Simulation summary

Crystal, Space group, Theory, D(E) averaged from about 0.2 eV below to about 0.2 eV above EF [states/eV per atom]
MoTa2W3, "Cmm2, orthorhombic", r2SCAN+SOC, 0.514